Calculated properties

compound; space group; case; method; remark; result
GaV₅; Cmmm; fixed V₅Si cell; PBEsol; without LO-TO splitting; highest phonon wavenumber at q = 0 (without LO–TO splitting) 345 cm-1
AlIn₃N₇Sc₃; R3m; -; LDA; -; directionally averaged hole effective mass (harmonic mean) 0.520 m0
CdMgS₃Zn; P3m1; -3.6% biaxial (0001) strain at constant perpendicular cell length; PBEsol; -; "energy relative to the unstrained structure 28.82 meV/atom; avg. in-plane stress (+ = tension) -5.963 GPa"
Co2NiAl; P4/mmm; -1% uniaxial strain along [110]; HSE03; -; "density of states within about 0.2 eV of the Fermi energy 0.311 states/eV per atom; spin polarisation of the electronic states near the Fermi level -1.83 %; maximum site-projected spin moment 1.988 μB; energy relative to the unstrained structure 1.400 meV/atom; uniaxial stress (+ tensile, − compressive) -3.822 GPa"
scandium monotelluride (ScTe); P4/nmm; -; r²SCAN; -; "phonon-limited basal-plane resistivity at 300 K 58.58 μΩ·cm; phonon-induced electrical resistivity in the c direction at 300 K 577.6 μΩ·cm; dimensionless electron–phonon coupling λ_el-ph 0.797; 300 K electron mean free path 2.370 nm"
S₂Sn₂Te; C2/m; -; rVV10; -; atomic volume 27.2 A^3/atom
CdCu₂GeS₂Se₂; Fmm2; -; PBEsol; -; "G_H 26.48 GPa; isotropic Young's modulus in the Voigt–Reuss–Hill (VRH) scheme 70.82 GPa; ν_VRH 0.337; longitudinal sound velocity v_l (polycrystalline) 4.511 km/s; polycrystalline shear wave velocity 2.235 km/s"
NiWO4; P2/c; -0.75% biaxial strain in the (010) plane; PBEsol; not the ground state; total magnetic moment per atom 0.33 μB/atom
Cs₃IO; Pm3̄m; -; HSE06; -; formation energy from the elements -1.25 eV/atom
PdTi₃; Pm3̄n; -; MACE-MPA-0 (machine-learned potential); -; atomic volume 16.2 A^3/atom
AuBaInPt; R3m; -; AM05; -; atomic volume 26.0 A^3/atom
As₄Ge₂MgZn; I4̄; -; PET-OMAD-S (machine-learned potential); -; "G_H 28.02 GPa; isotropic Young's modulus in the Voigt–Reuss–Hill (VRH) scheme 72.59 GPa; highest phonon frequency at q = 0 for the cell used in the calculation 301.1 cm-1; energy of mixing ΔE_mix (reference states: MgGeAs₂ and ZnGeAs₂, both in space group I4̄2d) 11.73 meV/atom; ν_VRH 0.295; longitudinal sound velocity v_l (polycrystalline) 4.522 km/s"